Computed values

At the r2SCAN+U level, double perovskite barium manganese tungstate (Fm-3m) (face: (1 0 0)) shows an O₂ evolution overvoltage of 1.13 V, a free energy change from *OH to *O of 1.49 eV and a ΔG(*OH) of -0.51 eV.
At the r2SCAN+U level, Fe4Ti2O9 (P1) shows an O₂ evolution overvoltage of 1.30 V, a free energy change from *OH to *O of 2.53 eV, a ΔG(*OH) of 0.23 eV and an absolute deviation of ΔG_O − ΔG_OH from 1.6 eV of 0.93 eV.
At the r2SCAN+U level, CrTi2O5 (P-1) (face: (0 1 0)) shows an O₂ evolution overvoltage of 1.58 V, a free energy change from *OH to *O of 0.85 eV and a ΔG(*OH) of -1.04 eV.
According to r2SCAN+U with 5.4 eV on Ni, NiWO4 (P2/c) (u: Ni 5.4) has an O₂ evolution overvoltage of 1.17 V, a free energy change from *OH to *O of 2.40 eV and a ΔG(*OH) of 2.33 eV.
According to r2SCAN+U, Fe₂O(PO₄) (C2/c) (face: (0 2 1)) has an O₂ evolution overvoltage of 1.25 V, a free energy change from *OH to *O of 2.48 eV and a ΔG(*OH) of 0.15 eV.